compound	case	theory	remark	shortest pseudocubic lattice parameter [Å]	pseudocubic lattice parameter b_pc, with a_pc ≤ b_pc ≤ c_pc [Å]	long-axis lattice parameter of the pseudocubic cell [Å]
polar Pca2₁ phase of Hf0.5Zr0.5O2 with 12.5 cat.% Sc and compensating vacancies on 3.12% of O sites	in-plane lattice fixed to the polar phase's (001) plane at -2% biaxial strain, most stable orientation of this phase, one Hf14Zr14Sc4O62 special quasirandom structure	DFT-PBEsol	not checked against measurements	4.937	5.105	5.245
antipolar orthorhombic (Pbca) ZrO2 with Y on 12.5% of the cation sites and W on 6.25% of the cation sites	stress-free, one quasi-random Zr26Y4W2O64 cell	DFT (LDA)	not checked against measurements	5.012	5.054	5.225
Pbcn-phase Hf0.75Zr0.25O2 with Ti substituting 6.25% of the cations	fully relaxed, single Hf23Zr7Ti2O64 SQS	DFT-PBEsol	not checked against measurements	4.903	5.176	5.688
t-phase (P42/nmc) Hf0.5Zr0.5O2 with an uncompensated O-vacancy concentration of 3.12% of O sites	in-plane lattice fixed to the polar phase's (001) plane at -2% biaxial strain, most stable orientation of this phase, one Hf16Zr16O62 special quasirandom structure	DFT (LDA)	not checked against measurements	4.898	5.091	5.113